DFT results

At the DFT-HSE06 level, the (Mn_Ga + V_N) complex in wurtzite GaN (charge +3, spin 2, about Cs symmetry, nucleus: Ga with 4 N at 1.92 to 1.99 Å, 3.13 Å from the atom with the most spin, mean of 2 alike) (remark: the isotropic part lacks core polarization) shows a ⁶⁹Ga isotropic hyperfine coupling of 9.37 MHz and a ⁶⁹Ga anisotropic hyperfine parameter b (A∥ = a + 2b) of 0.66 MHz.